DFT results

zinc-blende GaP (space group F-43m), vacancy of Ga next to interstitial H, charge 0, spin 1, about C3v symmetry, nucleus: Ga with 4 P at 2.36 Å, 4.6 Å from the atom with the most spin, mean of 3 alike; DD-PBE0 on HSE06 geometries; spin-up minus spin-down electron count in the atom's Voronoi cell -0.001 electrons
reaction Ir(C2H4)2(acac)* → Ir(CH3C(O)CC(CH3)O)(C2H4)2* + H* on Ir(111) precovered with 11.2 Al per nm², 1.61 nm² cell, acac: acetylacetonate; harmonic transition-state theory on RPBE//rev-vdW-DF2 (remark: the barrier may be too high, as the path starts above the reactants' lowest state; the surface itself rearranges; the search may have missed a lower arrangement of the layer; may be too fast, as any rise to the separated fragments isn't counted); log10 of the probability of reaction per surface impingement from the gas at 300 °C -11.2
zinc-blende ZnS(110), with one H$_{2}$S for each top Zn, a third of them split into SH and H, reaction S-H* + WF6 → S-WF5* + HF (first ligand exchange), periodic surface cell, 1.22 nm²; r2SCAN+rVV10 (remark: not checked against measurements; the reference surface relaxed to a lower form); adsorption energy before reaction (negative if bound) -0.33 eV; reaction energy ΔE, separated reactants → separated products 0.07 eV; reaction energy to the adsorbed product state, referenced to the separated reactants, before desorption -0.32 eV; desorption energy of the gas-phase product 0.39 eV
Ni$_{2}$Al$_{3}$ (space group P$\bar{3}$m1), tantalum diffusion by exchange with a vacancy, substitutional on the Al site, paired with V_Al; PBEsol on r2SCAN geometries (remark: the same calculation in r2SCAN missed its lab check); activation energy for diffusion with a frozen-in vacancy concentration 0.54 eV